With r2SCAN meta-GGA, we obtain for CaTiAs₂ in R3̄m a per-atom electron population of the occupied Ti(3d) states of 2.7, a centroid of the occupied Ti 3d PDOS (E_F = 0) of -2.45 eV, a per-atom electron population of the occupied As(4s) states of 1.7, a centroid of the occupied As 4s PDOS (E_F = 0) of -10.66 eV, a per-atom electron population of the occupied As(4p) states of 4.2 and a centroid of the occupied As 4p PDOS (E_F = 0) of -2.60 eV.
With r2SCAN meta-GGA, we obtain for Y₂IrPt₃Al₄ in P4̄m2 a per-atom electron population of the occupied Y(4d) states of 1.9, a centroid of the occupied Y 4d PDOS (E_F = 0) of -2.70 eV, a per-atom electron population of the occupied Ir(5d) states of 8.2, a centroid of the occupied Ir 5d PDOS (E_F = 0) of -2.95 eV, a per-atom electron population of the occupied Pt(5d) states of 9.0 and a centroid of the occupied Pt 5d PDOS (E_F = 0) of -4.08 eV.